compound & system & method & remark & final-state energy relative to the isolated neutral passivated site and gas-phase HCl [eV] \\
\hline
near-interface trivalent germanium (two Ge back bonds, one O back bond), GeO$_2$ on Ge(001) & 0.9 Å into the Ge from interface 1, total charge 0, reaction: among the atoms of Ge-H + HCl, a step that breaks Ge-H and O-H and forms Ge-Cl and H-H & HSE06 & one path at one site in one model; the products have a lower arrangement; not checked against measurements & 1.71 \\
As DB with one Al, one Ga and one In back bond near the Al2O3/As-terminated In0.5Ga0.5As(001) interface & 1.0 Å into the In0.5Ga0.5As from interface 2, the lower As-terminated (001) face of In0.5Ga0.5As against Al2O3, total charge 0, reaction: As-H + HCl → As-Cl + H2 & r²SCAN & one path at one site in one model; an end point may not be fully relaxed; the path dips below its end; not checked against measurements & 0.68 \\